crystal  space group  functional  remark  result
InGa2P3  Cmc21, no. 36  DFT (PBEsol)  -  lowest optical phonon at the zone centre (negative if imaginary) 51.22 cm⁻¹; mean lattice thermal conductivity at 300 K 42.63 W/(m K); mean lattice thermal conductivity at 300 K with a single isotope of each element 43.99 W/(m K)
Ga5Al3Sb8  Amm2  TM  doubtful: it includes the strain energy of another functional's geometry  formation energy -0.1 eV/atom
SrH2PbO2Cl2  Cm, no. 8  DFT (PBEsol)  -  volume 17 Å³/atom
ZrMo3B4  Pmm2, no. 25  PET-OMat-S (machine-learned potential)  -  lowest optical phonon at the zone centre (negative if imaginary) 136.5 cm⁻¹
BSe  Fmm2, no. 42  rev-vdW-DF2  without LO-TO splitting  highest zone-center phonon frequency 989 cm-1
K2Ca2I5Br  Amm2, no. 38  SCAN  doubtful: it includes the strain energy of another functional's geometry  energy of mixing from KCaBr3 and KCaI3 in the Cmcm structure -1.929 meV/atom
TiNb2Ru3  P4/mmm, no. 123  r2SCAN meta-GGA  -  lattice constant a 3.065 Å; lattice constant c 9.767 Å; density 9.719 g/cm³; mean distance to the nearest neighbour 2.692 Å
LiZrIrGe  F-43m, no. 216  DFT (PBEsol)  -  static dielectric constant 28